First-principles data

At the r2SCANh level, trirutile ZnTa₂O₆ shows a magnetic moment of 0.00 μB/atom. According to r2SCAN, the (110) tetragonal CsBa₂SiO₄F surface (I4/mcm, No. 140) has a surface energy of 0.62 J/m2. According to Boltzmann equation in PET-MAD, on a structure that the potential relaxed and DFT didn't, monoclinic Cu₅MgGe₂O₈ (C2/m, No. 12) (temperature: 300) has a mean lattice thermal conductivity at 300 K by the Boltzmann equation in a learned potential of 14.09 W/(m K), a mean lattice thermal conductivity with one isotope of each element at 300 K by the Boltzmann equation in a learned potential of 14.54 W/(m K), a mean width of the phonons, as a share of their frequency, at 300 K by the Boltzmann equation in a learned potential of 1.50 %, a share of the lattice thermal conductivity that is tunnelling between modes at 300 K by the Boltzmann equation in a learned potential of 3.00 %, a share of the heat-carrying phonons' scattering that is by four-phonon collisions at 300 K by the Boltzmann equation in a learned potential of 14.0 % and a free path beyond which half of the heat is carried at 300 K by the Boltzmann equation in a learned potential of 58.5 nm. At the r2SCAN level, VMo2Tc (Fm-3m) shows a density of 9.64 g/cm³, an energy above competing phases of 112 meV/atom, a cohesive energy of 5.66 eV/atom and a states at Fermi level of 0.61 per eV per atom. According to HSE06, orthorhombic Bi₂Ta₃V₃S₁₂ (Amm2, No. 38) (remark: the magnetic order is undecided) has a magnetic moment of 0.00 μB/atom. According to r2SCAN+U, monoclinic Na₂CuTiO₄ (C2/m, No. 12) has a calculated least direct gap of 2.20 eV. According to r2SCAN, TiNi6Be2Ga3 (P4mm) has a volume of 11.1 Å³/atom. At the Boltzmann equation in PET-MAD, on a structure that the potential relaxed and DFT didn't level, orthorhombic CuPd₄O₅ (Cccm, No. 66) (temperature: 300) shows a share of the lattice thermal conductivity that is tunnelling between modes at 300 K by the Boltzmann equation in a learned potential of 2.00 %, a share of the heat-carrying phonons' scattering that is by four-phonon collisions at 300 K by the Boltzmann equation in a learned potential of 10.0 %, a free path beyond which half of the heat is carried at 300 K by the Boltzmann equation in a learned potential of 101.1 nm, a lattice thermal conductivity along a at 300 K by the Boltzmann equation in a learned potential of 28.49 W/(m K), a lattice thermal conductivity along b at 300 K by the Boltzmann equation in a learned potential of 37.96 W/(m K) and a lattice thermal conductivity along c at 300 K by the Boltzmann equation in a learned potential of 37.31 W/(m K).